Calculated properties

Formula, System, Theory, Remark, Total electron-impact ionization cross section at 70 eV [Å²], Total electron-impact ionization cross section at 100 eV [Å²], Total electron-impact ionization cross section at 200 eV [Å²], Total electron-impact ionization cross section at 500 eV [Å²], Total electron-impact ionization cross section at 1000 eV [Å²]
gaseous As(OMe)3, name: trimethoxyarsine, binary-encounter-Bethe (BEB) theory on G0W0 levels//ωB97X-D3(BJ), not checked against measurements, 17.8, 17.7, 14.4, 8.63, 5.27
gaseous WFCl2, name: dichlorofluorotungsten, binary-encounter-Bethe (BEB) theory on G0W0 levels//ωB97X-D3(BJ), not checked against measurements, 13.0, 12.7, 10.1, 6.02, 3.66
gaseous HfCp(NH2)3, name: triamido(cyclopentadienyl)hafnium, binary-encounter-Bethe (BEB) theory on G0W0 levels//ωB97X-D3(BJ), not checked against measurements, 26.1, 25.3, 20.0, 11.7, 7.07
gaseous S(OH)(OiPr), name: hydroxo(isopropoxo)sulfur, binary-encounter-Bethe (BEB) theory on G0W0 levels//ωB97X-D3(BJ), not checked against measurements, 15.8, 15.5, 12.5, 7.44, 4.53
gaseous Cu(OH)(dmap), name: (1-dimethylamino-2-propoxo)(hydroxo)copper, binary-encounter-Bethe (BEB) theory on G0W0 levels//ωB97X-D3(BJ), not checked against measurements, 22.0, 22.5, 19.4, 12.3, 7.73
gaseous P(SMe)3, name: tris(methanethiolato)phosphine, binary-encounter-Bethe (BEB) theory on Hartree-Fock orbitals with an ωB97M-V threshold, not checked against measurements, 23.0, 21.8, 16.5, 9.36, 5.59
gaseous NiI, name: nickel monoiodide, binary-encounter-Bethe (BEB) theory on G0W0 levels//ωB97X-D3(BJ), not checked against measurements, 8.81, 8.76, 7.46, 4.81, 3.06
gaseous AlMe3(NHMe2), name: (dimethylamine)trimethylaluminium, binary-encounter-Bethe (BEB) theory on G0W0 levels//ωB97X-D3(BJ), not checked against measurements, 22.3, 21.3, 16.5, 9.50, 5.71
gaseous TaFCl, name: chlorofluorotantalum, binary-encounter-Bethe (BEB) theory on G0W0 levels//ωB97X-D3(BJ), not checked against measurements; a ground state's spin is unsure, 9.97, 9.67, 7.72, 4.58, 2.80
gaseous InH3(NCMe), name: (acetonitrile)trihydridoindium, binary-encounter-Bethe (BEB) theory on G0W0 levels//ωB97X-D3(BJ), not checked against measurements, 12.2, 11.9, 9.63, 5.82, 3.58
gaseous Sn(allyl)Me3, name: (allyl)trimethyltin, binary-encounter-Bethe (BEB) theory on G0W0 levels//ωB97X-D3(BJ), not checked against measurements, 22.5, 21.4, 16.5, 9.41, 5.64
gaseous SiF3(NiPr2), name: (diisopropylamino)trifluorosilane, binary-encounter-Bethe (BEB) theory on G0W0 levels//ωB97X-D3(BJ), not checked against measurements, 23.9, 24.0, 19.9, 12.1, 7.42
gaseous Si(GeH3)(OMe)3, name: (germyl)trimethoxysilane, binary-encounter-Bethe (BEB) theory on G0W0 levels//ωB97X-D3(BJ), not checked against measurements, 21.6, 21.1, 16.9, 9.99, 6.07
gaseous TeBr2, name: tellurium dibromide, binary-encounter-Bethe (BEB) theory on G0W0 levels//ωB97X-D3(BJ), not checked against measurements, 13.9, 12.8, 9.29, 5.09, 3.00
gaseous In(OAc), name: (acetato)indium, binary-encounter-Bethe (BEB) theory on G0W0 levels//ωB97X-D3(BJ), not checked against measurements, 12.3, 12.3, 10.4, 6.44, 4.01
gaseous ZrF3, name: zirconium trifluoride, binary-encounter-Bethe (BEB) theory on G0W0 levels//ωB97X-D3(BJ), not checked against measurements, 7.49, 7.85, 7.00, 4.54, 2.87
gaseous AlFI, name: fluoroiodoaluminium, binary-encounter-Bethe (BEB) theory on G0W0 levels//ωB97X-D3(BJ), not checked against measurements, 9.33, 8.73, 6.61, 3.78, 2.27
gaseous MoOF, name: fluorooxomolybdenum, binary-encounter-Bethe (BEB) theory on G0W0 levels//ωB97X-D3(BJ), not checked against measurements, 7.57, 7.68, 6.57, 4.12, 2.57
gaseous NiCl2(tmeda), name: dichloro(tetramethylethylenediamine)nickel, binary-encounter-Bethe (BEB) theory on G0W0 levels//ωB97X-D3(BJ), not checked against measurements, 31.5, 31.1, 25.5, 15.4, 9.51